{"compound": "amorphous Ga-Zn-O with Ga:Zn = 2:1", "system": "O atom (bonded to 2 Ga and 1 Zn at 1.82 to 2.08 Å), melt-quench model no. 3, without defects", "method": "r²SCAN with semicore states", "remark": "such values missed their lab check; a learned potential made the glass", "oxygen-17 quadrupolar coupling C_Q [MHz]": 4.58}
{"compound": "amorphous oxide with a metal composition of In:Ga:Zn = 2:3:1", "system": "O atom (bonded to 2 In, 1 Ga and 1 Zn; 3.02 Å from the defect) at interstitial H (charge -1; as a hydroxyl; nearest metals Ga at 2.5 Å, In at 2.7 Å, Ga at 2.9 Å, In at 2.9 Å and Ga at 3.1 Å)", "method": "HSE06 on r²SCAN geometries", "remark": "such values missed their lab check; a learned potential made the glass; metals trap two of the electrons, and in HSE06 such forms are almost never as stable as charge +1", "oxygen-17 quadrupolar coupling C_Q [MHz]": -1.50}
{"compound": "amorphous In-Zn-O with In:Zn = 2:1", "system": "O atom (bonded to 4 In; 3.13 Å from the defect) at an O vacancy holding two H (charge +2; as one H on metal and a hydroxyl; the missing O was bonded to 4 In; nearest metals In at 1.9 Å, In at 2.4 Å, In at 2.5 Å, In at 2.9 Å and Zn at 3.5 Å)", "method": "LAK on r²SCAN geometries", "remark": "such values missed their lab check; a learned potential made the glass; the sign means little, as η is near 1", "oxygen-17 quadrupolar coupling C_Q [MHz]": 2.30}
{"compound": "amorphous In-Ga oxide (In:Ga = 1:1)", "system": "O atom (bonded to 2 In and 2 Ga; 3.89 Å from the defect) at an O vacancy holding two H (charge +2; as one H on metal and a hydroxyl; the missing O was bonded to 2 In and 2 Ga; nearest metals Ga at 2.0 Å, In at 2.3 Å, Ga at 2.3 Å, In at 3.0 Å and In at 3.3 Å)", "method": "LAK on r²SCAN geometries", "remark": "such values missed their lab check; a learned potential made the glass", "oxygen-17 quadrupolar coupling C_Q [MHz]": -3.54}
{"compound": "amorphous In-Ga-O with In:Ga = 1:5", "system": "O atom (neighbours Ga at 1.90 Å (which has 5 O), Ga at 1.91 Å (4 O), Ga at 1.92 Å (3 O); 2.62 Å from the defect) at an O vacancy holding one H (charge +1; as H on metal; the missing O was bonded to 1 In and 2 Ga; nearest metals Ga at 1.8 Å, In at 2.3 Å, Ga at 3.0 Å, Ga at 3.6 Å and Ga at 3.7 Å)", "method": "HSE06 on r²SCAN geometries", "remark": "such values missed their lab check; a learned potential made the glass; includes a lasting rearrangement of the glass", "oxygen-17 quadrupolar coupling C_Q [MHz]": 5.43, "quadrupolar asymmetry": 0.53}
{"compound": "amorphous In-Zn-O with In:Zn = 1:3", "system": "O atom (bonded to 2 In and 1 Zn; 2.60 Å from the defect) at an O vacancy holding one H (charge +1; as H on metal; the missing O was bonded to 3 In and 1 Zn; nearest metals In at 2.0 Å, In at 2.3 Å, Zn at 2.6 Å, In at 2.7 Å and In at 3.6 Å)", "method": "LAK on r²SCAN geometries", "remark": "such values missed their lab check; a learned potential made the glass", "oxygen-17 quadrupolar coupling C_Q [MHz]": -2.91}
{"compound": "amorphous In-Zn-O with In:Zn = 1:2", "system": "O atom (bonded to 2 In and 2 Zn at 1.97 to 2.19 Å), melt-quench model no. 3, without defects", "method": "r²SCAN with semicore states", "remark": "such values missed their lab check; a learned potential made the glass", "oxygen-17 quadrupolar coupling C_Q [MHz]": 3.30}
{"compound": "amorphous In-Zn-O with In:Zn = 1:5", "system": "O atom (bonded to 1 In and 3 Zn at 1.95 to 2.29 Å), melt-quench model no. 6, without defects", "method": "LAK on r²SCAN geometries", "remark": "such values missed their lab check; a learned potential made the glass", "oxygen-17 quadrupolar coupling C_Q [MHz]": -2.81}
{"compound": "InGaZnO4 in the amorphous phase", "system": "O atom (bonded to 1 In, 1 Ga and 1 Zn; 2.47 Å from the defect) at an O vacancy with one H 2.7 Å away (charge -1; as H on metal; the missing O was bonded to 1 In and 2 Zn; the metals nearest to the vacant site are Zn at 1.2 Å, Zn at 1.8 Å, In at 2.3 Å, Ga at 2.9 Å and Ga at 2.9 Å)", "method": "LAK on r²SCAN geometries", "remark": "such values missed their lab check; a learned potential made the glass; metals trap two of the electrons, and in HSE06 such forms are almost never as stable as charge +1", "oxygen-17 quadrupolar coupling C_Q [MHz]": 4.34}
{"compound": "amorphous oxide with a metal composition of In:Ga:Zn = 4:2:3", "system": "O atom (bonded to 1 In and 2 Ga; to 2 In and 2 Ga without the defect; 3.05 Å from the defect) at an O vacancy (charge 0; the missing O was bonded to 2 In and 2 Zn; nearest metals Zn at 1.8 Å, In at 1.9 Å, Zn at 2.1 Å, In at 2.4 Å and Ga at 3.4 Å)", "method": "HSE06 on r²SCAN geometries", "remark": "such values missed their lab check; a learned potential made the glass; the sign means little, as η is near 1", "oxygen-17 quadrupolar coupling C_Q [MHz]": -3.00}
{"compound": "amorphous oxide with a metal composition of In:Ga:Zn = 3:2:1", "system": "O atom (bonded to 3 In and 1 Zn; 2.42 Å from the defect) at an O vacancy (charge +2; the missing O was bonded to 1 In, 1 Ga and 2 Zn; nearest metals Ga at 2.3 Å, Zn at 2.3 Å, Zn at 2.5 Å, In at 2.6 Å and Zn at 3.1 Å)", "method": "HSE06 on r²SCAN geometries", "remark": "such values missed their lab check; a learned potential made the glass", "oxygen-17 quadrupolar coupling C_Q [MHz]": 6.03}
{"compound": "amorphous In-Ga oxide (In:Ga = 1:2)", "system": "O atom (bonded to 2 In and 2 Ga; 3.71 Å from the defect) at an O vacancy holding one H (charge +1; as H on metal; the missing O was bonded to 1 In and 3 Ga; nearest metals Ga at 1.9 Å, Ga at 1.9 Å, Ga at 2.2 Å, In at 2.3 Å and Ga at 3.4 Å)", "method": "LAK on r²SCAN geometries", "remark": "such values missed their lab check; a learned potential made the glass", "oxygen-17 quadrupolar coupling C_Q [MHz]": -2.45}
{"compound": "amorphous Ga-Zn-O with Ga:Zn = 5:1", "system": "O atom (bonded to 2 Ga and 1 Zn; 3.71 Å from the defect) at interstitial H (charge -1; as H on metal; nearest metals Ga at 1.6 Å, Ga at 1.6 Å, Ga at 2.9 Å, Ga at 3.0 Å and Ga at 3.3 Å)", "method": "HSE06 on r²SCAN geometries", "remark": "such values missed their lab check; a learned potential made the glass; usually not the lowest form at this charge", "oxygen-17 quadrupolar coupling C_Q [MHz]": 6.22}
{"compound": "amorphous In-Ga-O with In:Ga = 2:1", "system": "O atom (bonded to 2 In and 1 Ga; 3.79 Å from the defect) at interstitial H (charge -1; as H on metal; nearest metals Ga at 1.6 Å, In at 2.3 Å, In at 2.9 Å, In at 3.5 Å and In at 3.6 Å)", "method": "HSE06 on r²SCAN geometries", "remark": "such values missed their lab check; a learned potential made the glass; usually not the lowest form at this charge; includes a lasting rearrangement of the glass", "oxygen-17 quadrupolar coupling C_Q [MHz]": 5.61}
{"compound": "amorphous In-Ga-O with In:Ga = 3:1", "system": "O atom (bonded to 2 In and 1 Ga at 1.82 to 2.14 Å), melt-quench model no. 5, without defects", "method": "r²SCAN with semicore states", "remark": "such values missed their lab check; a learned potential made the glass", "oxygen-17 quadrupolar coupling C_Q [MHz]": 3.95}
{"compound": "amorphous In-Ga-Zn oxide (In:Ga:Zn = 10:1:1)", "system": "O atom (bonded to 2 In and 1 Zn; 3.16 Å from the defect) at interstitial H (charge -1; as H on metal; nearest metals In at 1.7 Å, Zn at 2.2 Å, Ga at 3.0 Å, In at 3.1 Å and In at 3.5 Å)", "method": "HSE06 on r²SCAN geometries", "remark": "such values missed their lab check; a learned potential made the glass; usually not the lowest form at this charge; includes a lasting rearrangement of the glass", "oxygen-17 quadrupolar coupling C_Q [MHz]": 4.95}